polar orthorhombic HfO2 (space group Pca2_1, No. 29), complex formed by a Si-for-Hf substitution and an Al-for-Hf substitution
functional: HSE06 hybrid DFT
E(0/-) - E_VBM: 0.98 eV
E_CBM - E(0/-): 5.10 eV
E(-/3-) - E_VBM: 5.18 eV
E_CBM - E(-/3-): 0.90 eV